HfPt2Se6 in R-3; vdW-DF3-opt2; mh* (harmonic average over directions) 0.616 m_0
RbKPtC2 in P3m1; GW (G₀W₀@r2SCAN); computed direct band gap 1.831 eV
potassium telluride in Fm-3m; r2SCAN-L; computed direct band gap 2.483 eV
Hf4Pd in I4/mmm; BLYP; near-Fermi-level density of states (DOS, window half-width ≈ 0.2 eV) 1.091 states/eV per atom
In5Sn in Cmmm; PET-OMAD-S (machine-learned potential); bulk modulus B 42 GPa
KZn2BSe3Cl2 in R32; SevenNet-0 (machine-learned potential) (remark: doubtful: it relaxed to a cell whose proportions differ from the given one's by over 8%); lowest Γ-point phonon frequency excluding acoustic modes (imaginary reported as negative) -39.23 cm-1
MgLiAgTiSe4 in I-4; HSE; volume 25.4 Å3/atom
Sc3FeRh2 in P4/mmm; HSE03 (remark: doubtful); lowest Γ-point phonon frequency excluding acoustic modes (imaginary reported as negative) 65.00 cm-1
RuIn3 in P42/mnm; MACE-MPA-0 (machine-learned potential); lowest Γ-point phonon frequency excluding acoustic modes (imaginary reported as negative) 45.13 cm-1
CoCu2SiSe4 in I-42m; PBEsol+SOC (remark: not the ground state); near-Fermi-level density of states (DOS, window half-width ≈ 0.2 eV) 0.449 states/eV per atom; largest local magnetic moment (spin contribution) 2.075 μ_B; magnitude of the largest atomic orbital magnetic moment 0.178 μ_B
ZnAl4As4S in R3m; r2SCAN+D3(BJ)-ATM; volume 22.0 Å3/atom
Ca2VO3 in C2/m; GGA-PBEsol; formation energy from the elements -2.58 eV/atom